* CsZnGaS₃ (space group P222₁, No. 17): r2SCAN theoretical density 4.17 g/cm3, cohesive energy Ec 3.37 eV per atom
* Na₂H₂F₃(HF₂) (space group Amm2, No. 38): HSE06 formation energy per atom -2.19 eV per atom
* Cs₅Zr₂I₂F₁₁ (space group I4/mmm, No. 139): r2SCAN V/N 28.7 Å3/atom
* KTiF₃ (space group R-3c, No. 167): r2SCAN+U V/N 14.9 Å3/atom